| formula | space group | theory | result |
|---|---|---|---|
| cubic double perovskite Cs2KInCl6 | - | r2SCAN+rVV10 | bulk modulus divided by modulus of rigidity 2.20; v_l 3.32 km s⁻¹; transverse speed of sound 1.77 km s⁻¹; mean acoustic wave velocity 1.98 km s⁻¹; Debye temperature 185 K; minimum lattice thermal conductivity 0.38 W/m·K |
| Cs3AgSi4 | Pmmn, No. 59 | r²SCAN | silver electric field gradient (V_zz) -20.2 ×10²¹ V/m²; EFG asymmetry parameter η at the Ag site 0.08 |
| CeSeS | Immm, No. 71 | r²SCAN | Bader volume averaged over Ce sites 19.5 Å^3; Bader volume averaged over Se sites 28.9 Å^3; Bader volume averaged over S sites 27.1 Å^3 |
| CaTcO4 | I4_1/a, No. 88 | r²SCAN | V/N 12.9 Å³/atom |
| Nb5AlAs2 | I4/mcm, No. 140 | r²SCAN | 11 component of the elastic stiffness tensor in Voigt notation 353 GPa; 12 component of the elastic stiffness tensor in Voigt notation 122 GPa; 13 component of the elastic stiffness tensor in Voigt notation 113 GPa; 33 component of the elastic stiffness tensor in Voigt notation 287 GPa; 44 component of the elastic stiffness tensor in Voigt notation 92.1 GPa; 66 component of the elastic stiffness tensor in Voigt notation 119 GPa |
| Fr2NaGaF6 | R-3m, No. 166 | r2SCAN shifted to the HSE06 gap + spin-orbit coupling | refractive index in the long-wavelength limit 1.54; ε_∞ 2.36; optical constant n at 589 nm 1.55; long-wavelength birefringence 0.000; Δn(589 nm) 0.000; reciprocal dispersive power 82 |
| BaMgSbF7 | P21/c | r2SCAN shifted to the HSE06 gap | absorption threshold for vertical transitions at α = 1 μm⁻¹ 6.23 eV; computed E_onset − E_g 0.05 eV; absorption threshold for vertical transitions at α = 10 μm⁻¹ 6.37 eV; direct optical absorption coefficient α at λ = 589 nm 0.00 per μm; photovoltaic efficiency limit of a 0.5 μm film from direct optical transitions 0.0 % |
| La3SbPO | P2_1/m, No. 11 | r2SCAN+rVV10 | L* 61; a* -1; CIELAB b* -1; C* 1 |
| Ta4WMn | P4/mmm, No. 123 | r²SCAN | magnetic moment per atom 0.00 Bohr magnetons per atom |
| RaSr3Zr4O12 | Amm2, No. 38 | r²SCAN | occupation n_4d per Zr atom 1.8; band center ε_4d − E_VBM of occupied Zr states -2.64 eV; occupation n_2p per O atom 5.1; band center ε_2p − E_VBM of occupied O states -1.57 eV |
| CuSc2InS4 | Cmcm | r²SCAN | copper electric field gradient (V_zz) -2.11 ×10²¹ V/m²; EFG asymmetry parameter η at the Cu site 0.90; unsigned quadrupole coupling constant (QCC) of Cu 11.2 MHz; highest nuclear quadrupole resonance frequency of copper 6.33 MHz; scandium electric field gradient (V_zz) 0.62 ×10²¹ V/m²; EFG asymmetry parameter η at the Sc site 0.67 |
| La2Ni3RhSb4 | P-4m2, No. 115 | r²SCAN | La 5d partial density of states at the Fermi level per eV per La atom 0.46; La 4f partial density of states at the Fermi level per eV per La atom 0.088; Ni 3d partial density of states at the Fermi level per eV per Ni atom 0.50; Rh 4d partial density of states at the Fermi level per eV per Rh atom 0.85; Sb 5s partial density of states at the Fermi level per eV per Sb atom 0.042; Sb 5p partial density of states at the Fermi level per eV per Sb atom 0.28 |
| Zr4MoIr3 | I4/mmm, No. 139 | r²SCAN | computed SOC-corrected band gap 0.00 eV |
| ordered Cs1.5K0.5AuH3 | P-3m1, No. 164 | r2SCAN+rVV10 | unsigned quadrupole coupling constant (QCC) of H 0.063 MHz; highest nuclear quadrupole resonance frequency of hydrogen 0.050 MHz |
| Nb5Se8 | C2/m, No. 12 | r2SCAN+rVV10 | D(E_F) 0.28 per eV per atom |
| NiTi2O5 | C2/c, No. 15 | r2SCAN+U | Bader volume averaged over Ni sites 8.8 Å^3; Bader volume averaged over Ti sites 7.0 Å^3; Bader volume averaged over O sites 12.2 Å^3 |